First-principles data

a-InGaO (In:Ga = 1:2), O atom (bonded to 1 In and 3 Ga at 1.90 to 2.15 Å), sample 7, generated by quenching, no defect introduced by r2SCAN with semicore states (remark: such values missed their lab check; a learned potential made the glass; the sign means little, as η is near 1) → quadrupole coupling C_Q of ¹⁷O -3.43 MHz
m-ZrO2(101) surface (P21/c phase), at a water chemical potential of -1.0 eV relative to the isolated molecule at 0 K, lowest termination found by r2SCAN+rVV10 (remark: this method missed its lab check) → surface energy 1.20 J/m²
InAlP2:Cd (P-4m2, 12.5% of In sites, [Cd] = 1.4×10²¹ cm⁻³), ordered alloy supercell, periodic charge-neutral doping, pristine r2SCAN lattice constants, SOC not included by LAK on r2SCAN geometries (remark: the same calculation in HSE06 missed its lab check) → computed change in the band gap on doping (between the host-like band edges) -0.052 eV
P on Si's site near the interface of Si4O5N2 on Si(001), 1.6 Å into the amorphous Si4O5N2 from interface 2, at a site bonded to 1 N + 3 O by DFT-r2SCAN (remark: one site in one model; includes a wider rearrangement of the stack; the same calculation in HSE06 missed its lab check) → effective correlation energy U (charge 0) 0.01 eV
Pt monomer at a close-packed step on Al(100) by RPBE → energy at the step's foot relative to the terrace -1.896 eV
pristine Ru(0001), Cl atom (bonded to Al, and to Ru of the surface; one of 2 alike) of intact adsorbed AlMeCl2, θ = 0.99 nm⁻² by r2SCAN on r2SCAN+rVV10 geometries (remark: at best metastable, as a reacted form is lower) → Bader charge of Cl (ground state) -0.69 e, Bader charge of Cl (with the core hole, counting its charge) -0.09 e, adsorbate's gain of Bader electrons with the core hole (which overstates the charge transfer) 0.55
N substituting for O near the a-Al2O3/a-InGa3Zn2O8 interface, 6.3 Å into the amorphous InGa3Zn2O8 from interface 1, at a site bonded to 1 Ga + 2 In + 1 Zn, Fermi level at the VBM of amorphous InGa3Zn2O8, against N2 molecules and O2 molecules by DFT-r2SCAN (remark: one site in one model; includes a wider rearrangement of the stack; not converged with the cell's size; an unsure charge correction; not checked against measurements) → formation energy (charge +5) -2.39 eV, formation energy (charge +3) 0.23 eV
2H-WSe2 (No. 194), O–Nb complex (O_Se–Nb_W), 2H polytype, at the measured lattice, charge -1, atom: W with 1 O at 2.06 Å and 5 Se at 2.52 to 2.54 Å, 2.1 Å from the defect by HSE06 ΔSCF on r2SCAN geometries (remark: such values missed their lab check, which had only other elements) → core-level W 4f binding-energy shift (relative to the perfect crystal) -0.16 eV